tetragonal NaLiInGaS₄ (I-4, #82) by PBEsol (remark: doubtful: the cell and its end members may not have kept one structure) → mixing enthalpy with respect to I-4 Li₂InGaS₄ and I-4 Na₂InGaS₄ 25.41 meV per atom